Simulation summary

AgAu5Se3 (Imma)
functional: r²SCAN+rVV10
net magnetic moment μ: 0.00 μ_B/atom

HfNiS3 (Pnma)
functional: r²SCAN+rVV10
net magnetic moment μ: 0.00 μ_B/atom

Ni2Pd3 (P-3m1)
functional: r2SCAN
net magnetic moment μ: 0.57 μ_B/atom

FMoS4V (P1)
functional: r²SCAN+rVV10
remark: the magnetic order is undecided
net magnetic moment μ: 0.15 μ_B/atom

MgBe2N2 (P-3m1)
functional: r2SCAN
net magnetic moment μ: 0.00 μ_B/atom

Co3H3Ni4 (R-3m)
functional: r2SCAN
net magnetic moment μ: 0.43 μ_B/atom

O4Ra2Zr (P2_1/c)
functional: HSE06
net magnetic moment μ: 0.00 μ_B/atom

K2Te (Fddd)
functional: r2SCAN
net magnetic moment μ: 0.00 μ_B/atom

Fe4Ni3PtSi16 (I4/mmm)
functional: r2SCAN
net magnetic moment μ: 0.00 μ_B/atom

Ga4MnRu4Zr (P4/mmm)
functional: r2SCAN
net magnetic moment μ: 0.00 μ_B/atom

Cu2O5Sr2 (Pbam)
functional: r2SCAN
net magnetic moment μ: 0.00 μ_B/atom

In2N2W (P-3m1)
functional: r2SCAN
net magnetic moment μ: 0.00 μ_B/atom

B2Fe4SiW (I4/mcm)
functional: r2SCAN
net magnetic moment μ: 0.00 μ_B/atom

Ga2O6SiZn (Aem2)
functional: r2SCAN
net magnetic moment μ: 0.00 μ_B/atom

NiPtTaTe2 (Pnma)
functional: r²SCAN+rVV10
net magnetic moment μ: 0.00 μ_B/atom

Co2NiIr3 (P-62m)
functional: r2SCAN
net magnetic moment μ: 1.15 μ_B/atom